{"formula": "bare monoclinic HfO2(-111)", "case": "surface O atom (bonded to 2 Hf, and to Al of the adsorbate; level with the adsorbate-free surface's top heavy atom) beside intact adsorbed AlCl3, coverage 0.76 per nm²", "xc": "r2SCAN+rVV10", "distance from O to its nearest bonded Hf neighbour [Å]": 2.08, "maximum O–Hf bond length [Å]": 2.16, "O–Al(ads) bond length [Å]": 1.74}